First-principles data

formula; symmetry; case; functional; remark; result
Sr2Pd2Ag (100) surface; P4/mbm, No. 127; 14.8 Å film; TM; -; DOS within ~0.2 eV of EF 0.426 states/eV per atom
D019 Fe3Ga (10-10) surface; -; 4.4 Å film; DFT-PBEsol; -; "DOS within ~0.2 eV of EF 0.908 states/eV per atom; electron spin polarization in an energy window around EF -19.55 %; largest on-site spin moment 2.381 μ_B"
ScAu; Pm-3m; (110) surface, 19.0 Å film; HSEsol; -; DOS within ~0.2 eV of EF 0.581 states/eV per atom
Ta2WSi2; P4/mbm, No. 127; -; r2SCAN+SOC; -; DOS within ~0.2 eV of EF 0.484 states/eV per atom
HfTiSi; P-62m; (10-10) surface, 18.0 Å film; HISS; -; DOS within ~0.2 eV of EF 0.467 states/eV per atom
YSc2Al6; P6/mmm; (10-10) surface, 13.4 Å film; DFT-r2SCAN; -; DOS within ~0.2 eV of EF 0.506 states/eV per atom
BaTiH4; R-3m, No. 166; -; DFT (LDA); -; DOS within ~0.2 eV of EF 0.523 states/eV per atom
EuPdGe3; I4mm, No. 107; -; DFT-HSE06; doubtful; "DOS within ~0.2 eV of EF 0.304 states/eV per atom; electron spin polarization in an energy window around EF -1.98 %"
LaY3In2 (110) surface; Pmc2_1, No. 26; 9.3 Å film; BEEF-vdW; -; DOS within ~0.2 eV of EF 1.044 states/eV per atom
Ba2IrPdIn4 (110) surface; Amm2, No. 38; 9.8 Å film; DFT-HSE06; -; DOS within ~0.2 eV of EF 0.477 states/eV per atom
Ba2MgAu (110) surface; P4/mmm, No. 123; 8.5 Å film; DFT-PBEsol; -; DOS within ~0.2 eV of EF 1.113 states/eV per atom
HfNb2C3; P-3m1; (10-10) surface, 8.3 Å film; DFT-PBEsol; -; DOS within ~0.2 eV of EF 0.377 states/eV per atom
ZrPd4Zn5; P4/mmm, No. 123; -; BEEF-vdW; -; DOS within ~0.2 eV of EF 0.418 states/eV per atom
Ta5Co (100) surface; C2/m, No. 12; 4.8 Å film; HSE12s; doubtful: the cells may be in different spin or electronic states, so their differences needn't come from the stated change; DOS within ~0.2 eV of EF 0.558 states/eV per atom
Hf2TiMoN2; Amm2; (010) surface, 11.2 Å film; r2SCAN+D3(BJ)-ATM+SOC; -; DOS within ~0.2 eV of EF 0.581 states/eV per atom
Ti3Ir; Fm-3m; (110) surface, 8.8 Å film; r2SCAN+SOC; -; DOS within ~0.2 eV of EF 1.477 states/eV per atom
Zr4CoPt; P4/mcc; (101) surface, 6.2 Å film; DFT (LDA); -; DOS within ~0.2 eV of EF 1.176 states/eV per atom
PdCu8; -; (100) film, about 12 Å thick ({110} on the underlying cubic axes), with Au for the outermost Cu; DFT-HSE06; -; DOS within ~0.2 eV of EF 0.186 states/eV per atom
RhPtPd4; -; (001) slab, about 13 Å thick (on the ordered crystal's own axes); vdW-DF-C09; -; DOS within ~0.2 eV of EF 2.212 states/eV per atom
PtTa2S2Se4; C2/m, No. 12; 2D form, 1 layer; r2SCAN+D3(BJ); -; DOS within ~0.2 eV of EF 0.146 states/eV per atom
VPt8; -; (110) film, about 12 Å thick; DFT-HSE06; -; DOS within ~0.2 eV of EF 0.770 states/eV per atom
Ba2Mg6In (100) surface; C2/m, No. 12; 15.9 Å film; HISS; doubtful; DOS within ~0.2 eV of EF 0.465 states/eV per atom
Ba2PdGe (11-20) surface; R3m, No. 160; 6.7 Å film; WC; -; DOS within ~0.2 eV of EF 0.841 states/eV per atom
LaZnSi; P-6m2; (11-20) surface, 4.2 Å film; GAM; -; DOS within ~0.2 eV of EF 1.219 states/eV per atom